Calculated properties

1. Σ3 [1-10] (55-1)/(117) ATGB in rocksalt MgO: DFT-PBEsol (remark: not checked against measurements) W_sep (work of separation) 1.84 J m-2
2. (21-31) twin boundary of hexagonal close-packed Re: RPBE (remark: not checked against measurements) W_sep (work of separation) 4.68 J m-2
3. Mo-Mo contact between bcc (110) faces with interfacial C at 3.6 at/nm², stack order bottom → top, close-packed rows ∥: RPBE (remark: the same calculation in r2SCAN missed its lab check; an idealized interface) W_sep (weakest cleavage plane) 4.72 J m-2
4. Σ83 (119)[1-10] symmetric tilt grain boundary in diamond-cubic Ge: DFT-PBEsol (remark: not checked against measurements; a lower structure may exist; may depend on the cell's size) W_sep (work of separation) 1.64 J m-2
5. the Σ37 (750)[001] symmetric tilt grain boundary in bcc W: RPBE (remark: not checked against measurements) W_sep (work of separation) 4.66 J m-2
6. the (22-45)[1-100] symmetric tilt grain boundary in hcp Hf: DFT-PBEsol (remark: not checked against measurements; may depend on the cell's size; the boundary is a wide layer) W_sep (work of separation) 3.47 J m-2
7. Rh/O/Rh sandwich with fcc (111) leads and an O coverage of 7.1 atoms/nm², written bottom/top, close-packed rows ∥, the two leads aligned with each other: RPBE (remark: the same calculation in r2SCAN missed its lab check; an idealized interface; a lower structure may exist) W_sep (weakest cleavage plane) 1.58 J m-2
8. Σ13 (320)[001] symmetric tilt grain boundary in fluorite CoSi2: DFT-PBEsol (remark: not checked against measurements; may include another fault beside the boundary; a lower structure may exist; may depend on the cell's size) W_sep (work of separation) 3.16 J m-2
9. Σ3 asymmetric tilt GB in fcc Ir, (22-1) plane of one grain facing (001) of the other, tilt axis [1-10]: RPBE (remark: not checked against measurements) W_sep (work of separation) 3.75 J m-2
10. [1-10] asymmetric tilt grain boundary Σ11 (441)//(-2-25) of fcc copper: DFT-r2SCAN (remark: not checked against measurements; a lower structure may exist; the work of separation may be too high; may not be converged; may depend on the cell's size) W_sep (work of separation) 3.01 J m-2
11. the Σ73 (981)[-111] symmetric tilt grain boundary in fcc Al: RPBE (remark: not checked against measurements; a lower structure may exist; the work of separation may be too high; may not be converged; may depend on the cell's size) W_sep (work of separation) 1.52 J m-2
12. Σ61 (11 1 0)[001] symmetric tilt grain boundary in bcc Ta: DFT-PBEsol (remark: not checked against measurements) W_sep (work of separation) 4.73 J m-2